Calculated properties

According to rev-vdW-DF2, the band of the bend of OH bonded to Hf (one mode per cell) at the reacting site before the step O-H* + TaCl5 → O-TaCl4* + HCl on hydroxylated m-HfO₂(1̄11) with 2.3 terminal and 2.3 bridging OH groups per nm² (1.3 nm² per periodic cell) (remark: such values missed their lab check in r2SCAN+rVV10) has a harmonic frequency of 682 cm-1. At the binary-encounter-Bethe (BEB) theory on G0W0 levels//ωB97X-D3(BJ) level, gaseous SnMe3(vinyl) (name: trimethyl(vinyl)tin) (remark: not checked against measurements) shows a σ_ion (total, electron impact, 10 eV) of 0.0449 Å², a σ_ion (total, electron impact, 12 eV) of 1.07 Å², a σ_ion (total, electron impact, 15 eV) of 3.20 Å², a σ_ion (total, electron impact, 20 eV) of 7.91 Å², a σ_ion (total, electron impact, 30 eV) of 14.3 Å² and a σ_ion (total, electron impact, 50 eV) of 18.9 Å². At the r²SCAN+rVV10 in VASP level, an isolated Ag atom on Cl–Si(111) with one Cl bonded to every outermost Si atom (remark: this method missed its lab check on barriers; may depend on the cell and k-mesh) shows a lowest hopping diffusion barrier of 0.142 eV. At the r²SCAN+rVV10 level, a free-standing (10-10) film of 6 cation layers cut from wurtzite (P63mc) ZnO (2×1 cell, bare, doped with 2 N for O and 1 O vacancy per 34 Å² cell, dopants in the outermost cation layer) (remark: not checked against measurements) shows a solution energy with NH₃ consumed and H₂O released of 2.205 eV per N and a change in the vacuum level difference across the slab relative to the undoped slab (surface closer to the dopants minus surface farther away) of -0.57 eV. According to transition-state theory with Eckart tunneling on ωB97M-V//ωB97X-D3(BJ), the gas-phase ligand-exchange reaction W(CH₃)₆ + Zn(C₂H₅)₂ → W(C₂H₅)(CH₃)₅ + Zn(C₂H₅)(CH₃) (remark: not checked against measurements; overstated, as the saddle lies below the reactants) has a log10 of the per-collision reaction probability at 100 °C in the high-pressure limit of -9.2, a log10 of the per-collision reaction probability at 200 °C in the high-pressure limit of -9.0, a log10 of the per-collision reaction probability at 300 °C in the high-pressure limit of -8.8 and a log10 of the per-collision reaction probability at 400 °C in the high-pressure limit of -8.6. According to PBEsol (partly with r²SCAN force constants) + T-matrix and Boltzmann transport, a Cu interstitial in MgO (charge state +2, 1 unpaired electron, free-carrier scattering neglected, defect concentration 1 × 10²⁰ cm⁻³) (remark: the same calculation in r2SCAN missed its lab check on dopants that give free carriers; the defect's scattering is probably a little low; leaves out scattering by the defect's spin or reorientation; may not be converged in the phonon mesh; rough, as an atom is too loosely held to be harmonic; sensitive to a small gap between the defect's levels) has a lattice thermal conductivity κL at 300 K with the defect modeled as a massless force-constant perturbation of 30.5 W/mK. At the PBEsol level, the band of the bend of NH bonded to two Si (3 modes per cell) at the reacting site before the step N-H* + HfCl4 → N-HfCl3* + HCl on β-Si₃N₄(0001) (NH₂: 6.0 nm⁻², NH: 6.0 nm⁻²) (1.5 nm² per periodic cell) (remark: not checked against measurements) shows an infrared intensity I⊥ (per cell, field perpendicular to the surface plane) of 28 km/mol. According to HSE06 on r²SCAN geometries, a Zn atom (bonded to 4 O at 1.94 to 2.00 Å) in amorphous indium gallium zinc oxide with an atomic ratio of In:Ga:Zn = 2:1:3 (defect-free quenched configuration #7) (remark: such values missed their lab check; a learned potential made the glass) has a C_Q (e²qQ/h) of ⁶⁷Zn of -12.5 MHz. At the RPBE ΔSCF on r²SCAN+rVV10 geometries level, an Al atom (in C4H10AlO; bonded to O and C, and to 2 Al of the surface) of the adsorbed product of the step AlMe2(OiPr) → AlMe(OiPr)* + Me* on pristine Al(111) (coverage = 0.91/nm2) (remark: not checked against measurements; the product may have lower forms) shows a core-level Al 2p3/2 binding-energy shift (relative to Al bonded to O and 2 C in gaseous AlMe2(OiPr), after adding the adsorbate-free surface's work function) of -2.38 eV. According to r²SCAN, the (0 1 1) TiSi surface [#62] (FeB-type structure, axes b < c < a, 17.6 Å slab, relaxed in the 1×1 cell, cut between atomic planes 0.62 Å apart, with Si outermost on both sides) (remark: r2SCAN probably overstates the clean faces' magnetism) has a workfunction of 4.60 eV. According to PBEsol, polar orthorhombic (Pca21) HfO2 with Ba on 6.25% of the cation sites and W on 6.25% of the cation sites (stress-free, one quasi-random Hf28Ba2W2O64 cell, single domain, axis 1 the long one and 3 along the polarization as counted from fluorite) (remark: not checked against measurements) has a C44 of 79 GPa, a C55 of 71 GPa and a C66 of 105 GPa. According to r²SCAN, interstitial Ir in amorphous Y₂Si₂O₇ (q = -1, average of the lowest-energy sites of the cells) (remark: a learned potential made the glass) has a Bader charge of Ir of -0.61 e and a net spin moment of 0.0 μ_B.